Computed values

NiNa2Cl5 [#11]
functional: HSE
theoretical band-gap energy: 1.54 eV